r2SCAN + spin-orbit coupling gives electrons in Sr4CaS5 (I4/mmm) a Seebeck coefficient at 300 K and a carrier concentration of 1e+18 cm⁻³ of -501 μV K⁻¹, a Seebeck coefficient at 300 K and a carrier concentration of 1e+19 cm⁻³ of -305 μV K⁻¹, a Seebeck coefficient at 300 K and a carrier concentration of 1e+20 cm⁻³ of -122 μV K⁻¹ and a Seebeck coefficient at 300 K and a carrier concentration of 1e+21 cm⁻³ of -31 μV K⁻¹.
r2SCAN + spin-orbit coupling gives electrons in Ba3SrMo4O16 (P1) a Seebeck coefficient at 300 K and a carrier concentration of 1e+18 cm⁻³ of -650 μV K⁻¹, a Seebeck coefficient at 300 K and a carrier concentration of 1e+19 cm⁻³ of -452 μV K⁻¹, a Seebeck coefficient at 300 K and a carrier concentration of 1e+20 cm⁻³ of -256 μV K⁻¹ and a Seebeck coefficient at 300 K and a carrier concentration of 1e+21 cm⁻³ of -75 μV K⁻¹.
r2SCAN + spin-orbit coupling gives electrons in YGaI (P-3m1) (remark: The undoped crystal's own electrons and holes change the coefficient by 10 μV/K or more up to 10²⁰ per cm³ at 300 K, up to 10²¹ at 600 K and up to 10²¹ at 900 K, and the second set's often at heavier doping and lower temperature too. Those values hang on the overlap, and on giving electrons and holes the same relaxation time. r2SCAN can close a real gap. HSE06 gives these bands no gap) a Seebeck coefficient at 300 K and a carrier concentration of 1e+18 cm⁻³ of -45 μV K⁻¹, a Seebeck coefficient at 300 K and a carrier concentration of 1e+19 cm⁻³ of -45 μV K⁻¹, a Seebeck coefficient at 300 K and a carrier concentration of 1e+20 cm⁻³ of -42 μV K⁻¹ and a Seebeck coefficient at 300 K and a carrier concentration of 1e+21 cm⁻³ of -24 μV K⁻¹.
HSE06 + spin-orbit coupling predicts that holes in Sr3InRhO6 (R-3c) has a Seebeck coefficient at 300 K and a carrier concentration of 1e+18 cm⁻³ of 735 μV K⁻¹, a Seebeck coefficient at 300 K and a carrier concentration of 1e+19 cm⁻³ of 536 μV K⁻¹, a Seebeck coefficient at 300 K and a carrier concentration of 1e+20 cm⁻³ of 339 μV K⁻¹ and a Seebeck coefficient at 300 K and a carrier concentration of 1e+21 cm⁻³ of 147 μV K⁻¹.